Crystal	Space group	Case	Functional	Width W of the frontier d bands [eV]	Strongest hopping in the frontier d bands [eV]	Spread of the frontier d orbitals' levels [eV]
YMoO3	Pnma	bands: r2scan	r2SCAN meta-GGA	2.22	0.292	0.23
Sr2CuTeO6	I4/m	bands: r2scan	r2SCAN meta-GGA	0.67	0.064	0.00